DFT results

| formula | functional | remark | electron injection barrier [eV] | hole injection barrier [eV] | experimental value |
|---|---|---|---|---|---|
| Pd(111) on a rhombohedral Ga₂O₃(0001) substrate | r2SCAN+rVV10 with HSE06 band edges | this method failed a lab check: a barrier's change between two metals on one substrate | 1.84 | 2.80 | Pd on Ga2O3 (β): Schottky barrier for electrons 1.28 eV (single crystal, (010) face, 300 K, C-V) |
| Al(100) on a ZrSiO₄(110) substrate | r2SCAN+rVV10 with HSE06 band edges | this method failed a lab check: a barrier's change between two metals on one substrate | 1.27 | 5.22 | - |
| ZrSi₂(001) on a SnS(100) substrate | r2SCAN+rVV10 with HSE06 band edges | this method failed a lab check: a barrier's change between two metals on one substrate | 0.607 | 0.622 | - |
| NdSb(100) on a CaSe(100) substrate | r2SCAN+rVV10 with HSE06 band edges | this method failed a lab check: a barrier's change between two metals on one substrate; 4f levels left out | 1.32 | 1.53 | - |
| YH₂(111) on a BeO(112̄0) substrate | r2SCAN+rVV10 with HSE06 band edges | this method failed a lab check: a barrier's change between two metals on one substrate | 4.17 | 5.42 | - |
| FeNi₃(110) on a CaO(100) substrate, lattice match 2 | r2SCAN+rVV10 with HSE06 band edges | this method failed a lab check: a barrier's change between two metals on one substrate | 1.76 | 3.55 | - |
| Si(110)–ZrSi₂ interface | r2SCAN with HSE06 band edges | - | 0.498 | 0.621 | ZrSi2 on Si: Schottky barrier for electrons 0.55 eV ((100) face, n-type Si, polycrystalline silicide), Schottky barrier for holes 0.55 eV (p-type) |
| BeTe(001)–HfSi₂ interface | r2SCAN with HSE06 band edges | this method failed a lab check: a barrier's change between two contacts on one III–V crystal; this method failed a lab check: a barrier's change between two nitrides or other such compounds on Si or Ge | 1.32 | 1.09 | - |